r²SCAN predicts that Mg4Pt3Zn (space group I4/mmm, tetragonal) has a theoretical E_g (with SOC) of 0.00 eV.

r²SCAN gives Hf6MoPd (space group I4/mmm) a theoretical E_g (with SOC) of 0.00 eV.

r²SCAN gives SrGaTeO5 (space group C2/c, monoclinic) a theoretical E_g (with SOC) of 0.00 eV.

r²SCAN predicts that Hf3Ir5 (space group Cmmm, orthorhombic) has a theoretical E_g (with SOC) of 0.00 eV.